Calculated properties

La₂Si₂O₇ [C2/m] by r2SCAN meta-GGA → avg. distance from La to its 6 NNs 2.424 angstrom
PtNbS₂Se₂ [Pm], freestanding sheet, 1-layer by r2SCAN+D3(BJ)+SOC (remark: doubtful) → E_vac − E_F 5.1 eV
PtSbAs [P21/c], (001) surface, 12.5 Å film by TM (remark: doubtful: it includes the strain energy of another functional's geometry) → surface energy per unit area 1.0 J m⁻²
RhSeI [P2₁/m], freestanding sheet, 1-layer by HSE06+D3 → valence band maximum below the vacuum level 5.8 eV
CuAu₁₄Ge [Amm2], neutral point defect Ge_Au (site 4 of 7), 32-atom supercell, elemental reference states by SevenNet-0 (machine-learned potential) (remark: doubtful: it relaxed to a cell whose proportions differ from the given one's by over 8%) → formation enthalpy 0.1 eV
Sc₄Y₂Ge₃O₂ [I4/mmm], neutral point defect V_Ge (8-fold site), 33-atom supercell, elemental reference states by PET-OMat-S (machine-learned potential) → formation enthalpy 3.4 eV
SnZrO₄ (001) [C2/c], film 7.6 angstroms in thickness by DFT (PBEsol) → calculated band-gap energy 2.4 eV
TiMnF₆ (001) [Fm-3m], film 4.0 angstroms in thickness by PBEsol+DMFT → largest paramagnetic-state d-shell local moment at long times 4.908 μB, largest instantaneous d-shell magnetic moment 4.917 μB
Mn₈Si (110) [I4/mmm], film 20.8 angstroms in thickness by DFT (PBEsol) (remark: doubtful) → electronic density of states near the Fermi level (within about 0.2 eV) 1.126 states/eV per atom, degree of spin polarisation around E_F -1.05 %, highest spin moment of any atom 2.637 μB
SnLaSe (100) [P4/nmm], film 8.4 angstroms in thickness by DFT-LDA → E_vac − E_F 4.3 eV
AlPt₂Mg (110) [P4/mmm], film 4.1 angstroms in thickness by HSE06 hybrid DFT → E_vac − E_F 4.4 eV
ScLiSi₂O₆ pyroxene (001) [C2/c], film 5.0 angstroms in thickness by DFT (PBEsol) → valence band maximum below the vacuum level 6.2 eV
ordered Hf₀.₅Ti₀.₅Te₂ [P2/m], point defect In_Hf, sublattice concentration 1/4 by optB88-vdW → electronic density of states near the Fermi level (within about 0.4 eV) 0.452 states/eV per atom
Sc3Au2Al2Zn2 [Cm] by MACE-MPA-0 (machine-learned potential) (remark: doubtful: the cell and its end members may not have kept one structure) → mixing enthalpy with respect to C2/m Sc₃Au₂Zn₄ and C2/m Sc₃Au₂Al₄ -5.644 meV/atom
Ag₂Cu₃Rh₄ [Imm2] by r2SCAN+rVV10 (remark: doubtful: it includes the strain energy of another functional's geometry) → mixing enthalpy with respect to I4/mmm Rh₄Cu₅ and I4/mmm Rh₄Ag₅ 33.67 meV/atom
ordered CrTa₀.₅Nb₀.₅C₂ [R-3m], point defect W_Nb, sublattice concentration 1/4 by OFR2 → electronic density of states near the Fermi level (within about 0.4 eV) 0.445 states/eV per atom, degree of spin polarisation around E_F 25.58 %, highest spin moment of any atom 2.096 μB